Computed values

When Ge-doped InGaZnO$_4$ (R3m, 25% of Ga sites substituted, 3.1×10²¹ cm⁻³) (crystal with Ga and Zn in separate layers, periodic array of neutral dopants, at the undoped r2SCAN lattice, site symmetry 3m) is calculated with r²SCAN (remark: not checked against measurements), the ⟨d$_{NN}$⟩ around Ge is 1.870 angstrom, the smallest interatomic separation between Ge and its nearest neighbors (NN) is 1.841 angstrom, the d$_{max}$(Ge–NN) is 1.925 angstrom, the Ge off-center displacement is 0.00 angstrom and the ⟨d$_{NN}$⟩ of the replaced atom in the pure host is 1.932 angstrom.
We ran r²SCAN+rVV10 on the P21/c monoclinic phase of HfO$_2$ with Be dopants at 3.12% of cation sites and charge-neutralizing O vacancies at 1.56% of sites (-2% biaxial strain relative to the polar phase's (001) plane, lowest-energy orientation for this phase, one Hf$_{31}$BeO$_{63}$ SQS cell) and found that its lattice angle β is 98.1 degrees, its cell volume divided by the number of cation sites is 33.32 Å^3 and its mean in-plane stress (tensile positive) is -8.5 GPa.
We ran r²SCAN+rVV10 on polar orthorhombic (Pca21) HfO2 ((101) film at +2% biaxial strain, uniform polarization reversal with oxygen crossing the cation planes, through Pbcm) (remark: this method missed its lab check; real films switch at far lower fields) and found that its forward-switching intrinsic E$_c$, from the steepest gradient of the energy–polarization path is 19.3 MV/cm and its intrinsic coercive field from the maximum slope of the switching path, backward is 19.3 MV/cm.
We ran DFT-LDA on monolayer CuInP$_2$S$_6$ in the CuInP$_2$S$_6$-type structure (in a form that is antipolar, with alternate rows of cells reversed, on the polar form's lattice) (remark: not checked against measurements) and found that its total energy minus that of the polar form is -4.8 meV per 10-atom cell.
We ran ωB97M-V/C-PCM//B3LYP-D4 on the Si-N cleavage reaction in the SiN_x wet etch by aqueous HF (model cluster Si(NH$_2$)(OH)$_2$-NH$_2$) (microsolvated by 3 extra waters, 1 mol/L etchant, associative route) (remark: this method missed its lab check) and found that its Gibbs free energy of association of the separated reactants into the reactant complex at 25 °C is -7.9 kJ/mol, its Gibbs free energy of the first transition state (Si-F bond formation) relative to the separated reactants at 25 °C is 17.5 kJ/mol, its Gibbs energy of the addition intermediate at 25 °C measured from the isolated reactants is -44.0 kJ/mol, its ΔG‡(TS2) with respect to the separated reactants for Si–N bond scission at 25 °C is -31.6 kJ/mol and its Gibbs free energy of the product complex relative to the separated reactants at 25 °C is -86.7 kJ/mol.
We ran DFT-LDA on gadolinium-doped HfO$_2$ in the polar Pca2_1 phase, Gd on 6.25% of cation sites with compensating V_O on 1.56% of O sites ((111)-oriented film at -3% biaxial strain, single Hf$_{30}$Gd$_2$O$_{63}$ special quasirandom structure) (remark: not checked against measurements) and found that its mean static dielectric constant at fixed strain is 21.0, its static dielectric constant normal to the film at fixed strain is 22.0, its tr(ε$_∞$)/3 is 5.14, its static k value along the long a-axis at fixed strain is 18.2, its κ along b (static, fixed strain) is 22.0 and its clamped static relative permittivity along the polar axis c is 22.9.
We ran ωB97M-V/SMD//B3LYP-D4 on the second transition state in the aqueous cleavage of the Si-Ge bond of Si(OSiH3)2(GeH3)-GeH3 (a cluster model of SiGe under its native oxide) by HF (3 further explicit waters, etchant at 1 mol/L, associative path; at this point: Si-Ge breaks) and found that its WBI of the Si–Ge bond to the leaving group is 0.52, its IAO atomic charge at the Si centre is 1.40 e and its IAO charge q(Ge) of the leaving atom is -0.16 e.
We ran ωB97M-V//ωB97X-D3(BJ) on the dissociation of Mo(CO)₃(NH₃)⁺ into Mo(CO)₂(NH₃) and CO⁺ in the gas phase (remark: not checked against measurements; far from the other functionals; a ground state's spin is unsure) and found that its dissociation energy at 0 K is 9.70 eV.
When Si$_3$Ge in the P-4m2 structure with 4.17% Bi occupancy of the Si sublattice (1.5×10²¹ cm⁻³) (ordered alloy, periodic array of neutral dopants, site beside 2 Si and 2 Ge, at the undoped r2SCAN lattice, site symmetry mm2, no spin-orbit coupling) is calculated with TASK on r²SCAN geometries (remark: the same calculation in HSE06 missed its lab check; another form is close in energy, and other methods may prefer it; the sampled k-points may miss some valleys), the Fermi energy E$_F$ above the valence-band maximum (VBM) is 1.226 eV, the electron conductivity effective mass is 0.473 m₀ and the unscreened plasma energy ħω_p is 2.10 eV.
We ran PBE0-D3(BJ)//ωB97X-D3(BJ) on the gas-phase dissociative ionization e⁻ + PCl2(OEt) → PCl(OEt)⁺ + Cl + 2 e⁻ (remark: not checked against measurements) and found that its thermodynamic energy threshold E$_{thr}$ at 0 K is 10.99 eV.
When an O atom (bonded to 1 In and 2 Ga; 3.15 Å from the defect) at an O vacancy holding one H (charge +1; as H on metal; the missing O was bonded to 2 Ga and 1 Zn; nearest metals Ga at 1.8 Å, Zn at 1.8 Å, Ga at 2.9 Å, Zn at 3.8 Å and Ga at 3.9 Å) in a-InGaZnO$_4$ is calculated with HSE06 on r²SCAN geometries (remark: such values missed their lab check; a learned potential made the glass), the ¹⁷O quadrupolar coupling constant C_Q is 5.89 MHz.
When 6-atom Co cluster on the TiN(111) surface terminated with a monolayer of F substituting for the next N layer (lowest-energy structure found, unreacted with the surface) is calculated with r²SCAN+rVV10 (remark: this method missed its lab check; a larger cell may hold a lower, longer shape; rests on an intact structure that is metastable against reacting with the surface; an idealized termination; the reference is hcp Co, though this method puts fcc lower), the E/atom above the bulk metal is 2.33 eV.
We ran HSE on W on Ga's site with added H near the interface of amorphous SiO2 on amorphous InGaZnO4 (model 2) (6.8 Å into the amorphous InGaZnO4 from interface 1) (remark: one site in one model) and found that its total spin magnetic moment (q = +4) is 0.00 μB.
We ran RPBE//rev-vdW-DF2 on CCHCCHC adsorbed on the Ru(0001) surface (remark: the same calculation in rev-vdW-DF2 missed its lab check) and found that its ΔE$_{form}$ (ref. CH$_4$(g) and H$_2$(g)) is 6.76 eV.
We ran r²SCAN+rVV10 on dicobalt hexacarbonyl tert-butylacetylene adsorbed on Si(111), with one H on each top Si atom (coverage 0.87 per nm², intact) (remark: not checked against measurements) and found that its binding energy to the surface (negative if bound) is -0.65 eV.
We ran RPBE//rev-vdW-DF2 on SiF* → F* + Si* on the Si-terminated (111) surface of NiSi$_2$ (remark: not checked against measurements) and found that its reaction energy at infinite separation of the adsorbed species is -0.66 eV.